Computed values

crystal, symmetry, case, theory, remark, result
wurtzite gallium nitride, #186, "defect pair of a vacant Ga site and Mn on the Ga site, net spin 4 μB at charge +1 and 5 μB at charge 0", HSE06 + one-dimensional multiphonon theory, "the spin is unsure; a lower electronic state was found; from an extrapolated curve; other routes probably dominate; such values missed their lab check badly, and real capture can be far faster", "direct non-radiative multiphonon capture cross-section for electrons at 300 K, defect initially in charge state +1 6.3e-23 cm²; direct non-radiative multiphonon capture cross-section for electrons at 150 K, defect initially in charge state +1 3.7e-23 cm²; direct non-radiative multiphonon capture cross-section for electrons at 450 K, defect initially in charge state +1 2.1e-22 cm²; C_n (300 K, direct multiphonon capture, defect charge q = +1 before capture) 1.6e-15 cm³/s; E_σ for electron capture near 300 K, initial charge state q = +1 0.06 eV"
β-silicon nitride, #176, "O interstitial, net spin 1 μB at charge -1 and 0 μB at charge -2", DD-r2SCAN + one-dimensional multiphonon theory with HSE06 coupling, "one charge is never the lowest (negative U); the carrier changes its orbital on the way; one vibration describes it poorly; from an extrapolated curve; near or past the s-wave limit, so it only shows fast capture; such values missed their lab check badly, and real capture can be far faster", "direct nonradiative multiphonon hole capture cross section at T = 300 K, initial charge state -2 4.5e-14 cm²"
4H-SiC, P63mc, "Cr on Si's site, on the quasi-cubic site of Si, net spin 2 μB at charge 0 and 3 μB at charge -1", r2SCAN + one-dimensional multiphonon theory with HSE06 coupling, "from an extrapolated curve; such values missed their lab check badly, and real capture can be far faster", "direct non-radiative multiphonon capture cross-section for electrons at 300 K, defect initially in charge state 0 2.3e-15 cm²"
zinc-blende indium phosphide, -, "Fe on the In site, net spin 5 μB at charge 0 and 4 μB at charge -1", HSE06 + one-dimensional multiphonon theory, "this level is far from its measurements; other routes probably dominate; such values missed their lab check badly, and real capture can be far faster", "direct nonradiative multiphonon hole capture cross section at T = 300 K, initial charge state -1 4.7e-20 cm²; direct nonradiative multiphonon hole capture cross section at T = 150 K, initial charge state -1 3.4e-21 cm²; direct nonradiative multiphonon hole capture cross section at T = 450 K, initial charge state -1 3.4e-19 cm²; C_p (300 K, direct multiphonon capture, defect charge q = -1 before capture) 6.6e-13 cm³/s; activation energy of the hole capture cross section near 300 K for charge state -1 0.12 eV"
monoclinic hafnium oxide, -, "defect pair of a H interstitial and La on the Hf site, net spin 0 μB at charge 0 and 1 μB at charge -1", DD-r2SCAN + one-dimensional multiphonon theory with HSE06 coupling, "one charge is never the lowest (negative U); from an extrapolated curve; such values missed their lab check badly, and real capture can be far faster", "direct non-radiative multiphonon capture cross-section for electrons at 300 K, defect initially in charge state 0 1.1e-14 cm²"
monoclinic InGaZnO4 (IGZO), #10, "Mn on the Ga site, with its cations ordered, net spin 2 μB at charge +2 and 3 μB at charge +1", HSE06 + one-dimensional multiphonon theory, "other routes probably dominate; such values missed their lab check badly, and real capture can be far faster", "direct non-radiative multiphonon capture cross-section for electrons at 300 K, defect initially in charge state +2 5.1e-22 cm²; direct non-radiative multiphonon capture cross-section for electrons at 150 K, defect initially in charge state +2 8.1e-23 cm²; direct non-radiative multiphonon capture cross-section for electrons at 450 K, defect initially in charge state +2 2.7e-21 cm²; C_n (300 K, direct multiphonon capture, defect charge q = +2 before capture) 1.2e-14 cm³/s; E_σ for electron capture near 300 K, initial charge state q = +2 0.10 eV"
c-silicon, -, "defect pair of a substitutional C atom and a substitutional Au atom, net spin 1 μB at charge 0 and 2 μB at charge -1", DD-r2SCAN + one-dimensional multiphonon theory with HSE06 coupling, "the spin is unsure; other routes probably dominate; such values missed their lab check badly, and real capture can be far faster", "direct non-radiative multiphonon capture cross-section for electrons at 300 K, defect initially in charge state 0 4.8e-23 cm²"
α-quartz SiO2, P3221, "As on Si's site next to interstitial H, net spin 0 μB at charge +2 and 1 μB at charge +1", HSE06 + one-dimensional multiphonon theory, "it has rearranged away from the named sites; one charge is never the lowest (negative U); the pair isn't bound at some charges; one vibration describes it poorly; other routes probably dominate; depends on where the coupling is taken; such values missed their lab check badly, and real capture can be far faster", "direct non-radiative multiphonon capture cross-section for electrons at 300 K, defect initially in charge state +2 5.3e-19 cm²; direct non-radiative multiphonon capture cross-section for electrons at 150 K, defect initially in charge state +2 9.1e-19 cm²; direct non-radiative multiphonon capture cross-section for electrons at 450 K, defect initially in charge state +2 5.6e-19 cm²; C_n (300 K, direct multiphonon capture, defect charge q = +2 before capture) 8.8e-12 cm³/s; E_σ for electron capture near 300 K, initial charge state q = +2 -0.01 eV"
monoclinic gallium oxide, -, "N on the O site, on the O site with 3 Ga neighbours at a mean 1.91 Å, net spin 0 μB at charge +3 and 1 μB at charge +2, in a metastable form at charge +3", HISS + one-dimensional multiphonon theory with HSE06 coupling, "one charge is never the lowest (negative U); a lower electronic state was found; the host also self-traps holes; the repulsion is overstated; such values missed their lab check badly, and real capture can be far faster", "direct nonradiative multiphonon hole capture cross section at T = 300 K, initial charge state +2 4.1e-24 cm²"
bixbyite In2O3, Ia-3, "Li on In's site, on the In site with 6 O neighbours at a mean 2.19 Å, net spin 1 μB at charge +1 and 0 μB at charge 0", HSE06 + one-dimensional multiphonon theory, "the same atoms are lower as another defect; the carrier changes its orbital on the way; other routes probably dominate; depends on where the coupling is taken; such values missed their lab check badly, and real capture can be far faster", "direct non-radiative multiphonon capture cross-section for electrons at 300 K, defect initially in charge state +1 4.9e-17 cm²; direct non-radiative multiphonon capture cross-section for electrons at 150 K, defect initially in charge state +1 1.6e-17 cm²; direct non-radiative multiphonon capture cross-section for electrons at 450 K, defect initially in charge state +1 1.2e-16 cm²; C_n (300 K, direct multiphonon capture, defect charge q = +1 before capture) 1.2e-09 cm³/s; E_σ for electron capture near 300 K, initial charge state q = +1 0.05 eV"
tetragonal HfSiO4 (hafnium silicate), #141, "vacant Si site, net spin 1 μB at charge -1 and 2 μB at charge -2, in a metastable form at charge -2", r2SCAN + one-dimensional multiphonon theory with HSE06 coupling, "one charge is never the lowest (negative U); a lower electronic state was found; the repulsion is overstated; such values missed their lab check badly, and real capture can be far faster", "direct non-radiative multiphonon capture cross-section for electrons at 300 K, defect initially in charge state -1 3.9e-19 cm²"
wurtzite AlN, P63mc, "N on Al's site, net spin 0 μB at charge 0 and 1 μB at charge -1, in a metastable form at charge -1", DD-r2SCAN + one-dimensional multiphonon theory with HSE06 coupling, "a lower electronic state was found; such values missed their lab check badly, and real capture can be far faster", "direct non-radiative multiphonon capture cross-section for electrons at 300 K, defect initially in charge state 0 7.1e-16 cm²"